Computed values

reaction Ti(N(CH3)2)2Cl2* + H* → Ti(N(CH3)2)Cl2* + HN(CH3)2* on Si/Ti-terminated C54-TiSi2(131) (axes a < b < c) by RPBE//rev-vdW-DF2 => transition-state energy relative to the separately adsorbed reactants 1.08 eV
clean anatase (101) face of TiO2, reaction NH3 → NH2* + H* (dissociative adsorption), computational cell spanning 1.16 nm^2 by r²SCAN+rVV10 => vacuum-aligned highest occupied eigenvalue of the initial slab -7.86 eV, slab LUMO energy relative to vacuum before the reaction step -4.97 eV, μz(TS) − μz(initial surface) per cell with z pointing out of the surface 0.27 e Å
ZrN (Fm-3m), Br trapped at a vacancy of N, Br coordination: 6 Zr + 12 N by DFT (r2SCAN) (remark: rough, from a coarse k-mesh) => defect relaxation volume 16.7 Å³
reaction SiCl* → Cl* + Si* on Si-terminated TaSi2(10-12) precovered with 11.8 Si per nm², periodic surface cell of 1.53 square nanometres by rev-vdW-DF2 (remark: the surface itself rearranges; the layer rearranges into a higher form than its reference, and a lower one may exist) => stretched Si-Cl bond length in the TS geometry (bond breaking) 2.37 Å, abs(ν_imag) at the TS, rigid slab 103 1/cm, transition-state net Bader charge of the adsorbate -0.21 e, zero-point energy contribution to the forward activation barrier -0.02 eV
amorphous In-Zn oxide (In:Zn = 1:2), O atom (bonded to 1 In and 3 Zn; 2.64 Å from the defect) at two interstitial H from a split H2 (charge 0; as one H on metal and a hydroxyl; the metals nearest to either H are Zn at 1.6 Å, Zn at 2.4 Å, Zn at 2.4 Å, Zn at 2.5 Å and In at 2.6 Å) by HSE06 on r²SCAN geometries (remark: such values missed their lab check; a learned potential made the glass) => ¹⁷O quadrupolar coupling constant C_Q -2.26 MHz
vapor-phase oxidative addition (OA) step RhH(PF3)3 + SiH4 → RhH2(SiH3)(PF3)3 by ωB97X-D3(BJ) => reaction entropy ΔSr (298 K, 1 bar) -154.1 J/(mol K), zero-point energy correction to the reaction enthalpy 10.0 kJ/mol
GaN (P63mc) with As on 1.39% of the N sites (6.1×10²⁰ cm⁻³), periodic array of neutral dopants, at the undoped r2SCAN lattice, no spin-orbit coupling by TASK on r²SCAN geometries (remark: not checked against measurements) => number of itinerant carriers in the host bands per dopant 0.00
gas-phase dissociation CoEt(CO)4 → Co(CO)4 + C2H5 by PBE0-D3(BJ)//ωB97X-D3(BJ) (remark: not checked against measurements; the double hybrid and the other functionals disagree) => ΔE_diss(0 K) 1.41 eV
MoN (Pnma), F hopping between interstitial positions, fastest diffusion direction [010], 1 bar F2, dilute limit assumed, compound formation neglected by r²SCAN+rVV10 + harmonic transition-state theory on rescaled r²SCAN geometries and vibrations (remark: not checked against measurements; the defect's cell may have distorted, which slightly raises its energy; the small cell strains the saddle, raising its energy) => common logarithm of the permeability coefficient in atoms per metre per second at 100 °C -25.7, common logarithm of the permeability coefficient in atoms per metre per second at 400 °C -6.5, common logarithm of the permeability coefficient in atoms per metre per second at 800 °C 2.4
wurtzite GaN (P63mc), Cd on Ga's site next to Zn on Ga's site, net spin 1 μB at charge -1 and 0 μB at charge -2, in a metastable form at charge -2 by DD-r²SCAN (remark: the pair isn't bound at some charges; such values missed their lab check) => free-to-bound emission linewidth at 0 K (electron capture in charge state -1) 0.39 eV, photoluminescence linewidth at 0 K for recombination of a valence-band hole with the defect in charge state -2 0.34 eV
Mg replacing Ga, plus added H, near the interface of an amorphous SiO2 layer on amorphous InGaZnO4, z = 2.7 Å into amorphous InGaZnO4, with z = 0 at interface 1 by hybrid DFT (HSE06) (remark: one site in one model) => total spin magnetization in charge state 0 0.00 μ_B
an adatom of Si on free-standing monolayer phosphorene by hybrid DFT (HSE06) (remark: a charge is only barely stable) => equilibrium charge state at midgap 0.00 e, most positive stable charge state 1 e, smallest stable q (signed) 0.00 e
amorphous In-Ga-Zn-O (In:Ga:Zn = 5:1:6), In atom (with a share of the trapped electrons; neighbours O at 2.15, 2.18, 2.20, 2.27 and 2.31 Å; nearest metal Zn at 2.62 Å; 2.53 Å from the defect) at interstitial H (charge -1; as a hydroxyl; nearest metals Ga at 2.4 Å, In at 2.5 Å, Ga at 2.5 Å, Zn at 2.6 Å and Zn at 2.6 Å) by r²SCAN ΔSCF (remark: not checked against measurements; a learned potential made the glass; it may ionize in a larger cell; metals trap two of the electrons, and in HSE06 such forms are almost never as stable as charge +1; includes a lasting rearrangement of the glass; without the cell's charged background, about 0.2 eV higher per unit of positive charge) => In 3d chemical shift in binding energy, referenced to the average of all In sites in the defect-free film -0.60 eV
glassy Hf2Si2O5N2, reaction Hf-N + HCl → Hf-Cl + H-N of one molecule with one Hf-N bond, cleavage product of one typical scissile bond (2.41 Å), from attack at Hf bearing 5 O and 3 N, leaving-group N attached to 2 Si and 2 Hf at 90°, 97° and 129° to the original bond by r²SCAN+rVV10 (remark: a learned potential made the glass; other bonds change too; the molecule falls apart with no barrier; the attacked bond doesn't fully break) => Bader effective charge of the Hf being attacked 2.58 e, q_Bader(leaving N) -1.98 e, net atomic charge of the molecule's Cl from Bader analysis -0.69 e, net Bader charge on the transferring H 0.45 e
bare AlN(10-10), C atom (bonded to 3 H and C; C-C 1.53 Å; one of 3 alike) of intact adsorbed SiH3(NiPr2), coverage 1.08 per nm² by PBEsol ΔSCF on r²SCAN+rVV10 geometries (remark: its lab check passed, but had no case like this; at best metastable, as a reacted form is lower) => BE(C 1s) relative to E_vac of the surface prior to adsorption (single-line experimental calibration) 290.61 eV
cation–anion co-doped tetragonal Hf0.5Zr0.5O2 (P42/nmc) with Sc on 3.12% of cation sites and F on 1.56% of anion sites, fully relaxed, single Zr16Hf15ScO63F SQS by DFT (r2SCAN) (remark: not checked against measurements) => min(apc, bpc, cpc) 5.077 Å, median of the three pseudocubic lattice parameters 5.077 Å, longest pseudocubic axis 5.214 Å